{"formula": "clean W(110) compared with amorphous SiO2 with an OH density of 4.1 nm⁻²", "case": "initial uptake of Hf(NO3)4 after the inhibitor aniline (100 Pa; a layer with a one-molecule gap in each cell wherever it stays), partial pressure of the precursor: 10 Pa", "xc": "transition-state theory on r²SCAN+rVV10 (no better than guessing on published processes)", "remark": "this method missed its lab check on sticking probabilities; first steps on ideal surfaces, not a film's selectivity; one patch of a glass that a learned potential made; the limits are for a further step that takes 1 s or no time; the slab has a lower form; this approach missed its lab check on selectivity; uptake on W(110) may be too high", "lower limit of log10 of the uptake rate on W(110) over that on SiO2 (150 °C)": 0.0, "upper limit of log10 of the uptake rate on W(110) over that on SiO2 (150 °C)": 1.8}